Computed values

Calculations on the S-Mg pair (S$_{O}$–Mg$_{Ga}$) in monoclinic gallium sesquioxide (most stable configuration of each charge state) with hybrid DFT (HSE06) (remark: not checked against measurements) yield a lowest principal value of the elastic dipole tensor for q = +3, E$_{F}$ = E$_{VBM}$ (positive = expansive) of 11.0 eV, an elastic dipole P$_{mid}$ (intermediate eigenvalue, positive for outward expansion of the crystal), charge +3, E$_{F}$ = VBM of 19.2 eV and a largest principal value of the elastic dipole tensor in charge state +3 with the Fermi level at the VBM (positive for lattice expansion) of 33.7 eV.